Crystal & Space group & Case & Functional & Result \\
\hline
tetragonal Mn$_2$Ge & #139 & - & PBEsol+SOC & DOS within ~0.2 eV of E$_F$ 1.130 states/eV per atom; largest on-site spin moment 2.334 μ_B; maximum absolute local orbital moment 0.021 μ_B \\
hexagonal IrTi$_6$Ge$_2$ & #189 & neutral vacant Ti site (14-fold site), 27 atoms per supercell & DFT-PBEsol & DOS within ~0.4 eV of E$_F$ 1.036 states/eV per atom \\
orthorhombic Al$_2$Ni$_5$CoNb$_4$ & #38 & - & DFT-HSE06 & volume 13.2 A^3/atom \\
monoclinic Ni$_4$Ti$_2$Hf$_2$Si$_3$Ge & #8 & - & mBEEF & calculated band gap E$_g$ 0.77 eV \\